Calculated properties

compound & case & functional & remark & IR intensity per cell from the dynamic dipole normal to the surface [km/mol] \\
\hline
Si(001)-(2×1):H surface (termination intact outside the sites involved) & band of the symmetric C-H stretch of CH3 bonded to Si (one mode per cell) at the reacting site after the step SiH3CH3(g) → SiH2CH3* + H* (at the two atoms of one dimer (bare Ge and bare Ge)), 2.4 nm² cell & r2SCAN+rVV10 & not checked against measurements; this method's intensities are noisy on Si and Ge, and weak ones by twofold or more; the product may have lower forms & 0.2 \\
Q³ α-cristobalite SiO$_2$(101) surface (4.9 SiOH nm⁻²) & band of the O-H stretch of hydrogen-bonded OH bonded to Si (one mode per cell) at the reacting site after the step O-H* + InMe3 → O-InMe2* + CH4, 1.6 nm² cell & rev-vdW-DF2 & not checked against measurements; the product may have lower forms & 6.6 \\
β-Si3N4(0001) with 6.0 NH2 and 6.0 NH per nm² & band of the Si-N stretch of NH2 bonded to Si (mixed with the motion of the slab's own bonds; one mode per cell) at the reacting site after the step N-MoF5* + NH3 → N-MoF4(NH2)* + HF (earlier: MoF6 binds at N-H and loses F as HF; one surface proton had also moved), 1.5 nm² cell & r2SCAN+rVV10 & not checked against measurements; the product may have lower forms; less sure, as it couples to atoms that were held & 17 \\